Computed values

## tetragonal In3SbP2 [I-4m2]
LDA+SOC results
atomic volume: 27 A^3/atom

## MoReS2Se2 [P-6m2]
PBE+D3(BJ) results
atomic volume: 19 A^3/atom